| Compound | Space group | Case | Functional | Remark | E_vac − EF [eV] |
|---|---|---|---|---|---|
| AgCuAu₂Sn₂(100) | #71 | 6.0 Å slab | WC | - | 4.42 |
| MoIr3Al2 | P4/mmm | (101) surface, 13.8 Å film | r²SCAN+SOC | - | 4.25 |
| V₃Rh₇(100) | #12 | 13.3 Å slab | DFT (PBEsol) | - | 4.33 |
| Sr₃Mg₂Au₃Sn(010) | #38 | 13.5 Å slab | WC | - | 1.83 |
| TaW₂Mo(010) | #71 | 8.9 Å slab | DFT-LDA | - | 4.88 |
| Pd₂Au₅Ag₂ | - | thin film exposing the (001) face, ~8 Å thick, indexed on the ordered crystal's axes, outermost Au replaced by Cu | rev-vdW-DF2 | - | 4.70 |
| hexagonal tantalum heminitride(101̄1) | #162 | 13.4 Å slab | DFT (PBEsol) | - | 3.72 |
| Sn₃S₅Se | - | Bi atom occupying a S lattice site (site 2 of 2) in a sheet, 1 in every 20 substituted | DFT (r2SCAN) | doubtful | 5.71 |